crystal; space group; theory; calculated band gap [eV]
Sn3Zn2O5; I4/mmm; RPBE; 0.00